DFT results

* In1 Mg4 P1 Se4 in Pmc2_1, No. 26: r2SCAN+rVV10 cell volume per atom 25.9 Å3/atom
* Co1 Ni4 Sc1 in F-43m, No. 216: r2SCAN meta-GGA cell volume per atom 12.3 Å3/atom